| formula | space group | method | computed E_g [eV] |
|---|---|---|---|
| Co1 Cs2 O3 | Cmcm | r2SCAN+U | 1.79 |